Simulation summary

With r²SCAN on PBEsol geometries, we obtain for randomly placed Zn atoms on Al sites in CuAl2 (space group I4/mcm) (11.9 per 100 lattice sites, or 18% of the Al sites) a rough share of the projected density of states at the Fermi level (on Cu) of 52 %, a rough share of the projected density of states at the Fermi level (on Al) of 35 % and a rough share of the projected density of states at the Fermi level (on Zn) of 13 %.